Computed values

At the HSE06@PBE level, CsKSn2Br6 (space group No. 123) (in the CsKSn2I6 lattice) shows a calculated energy band gap of 1.78 eV.
At the GGA-PBEsol level, YGaAl2N4 (space group P-42m) (+3.6% shear strain between [110] and [001]) shows a calculated direct gap Eg,dir of 2.453 eV.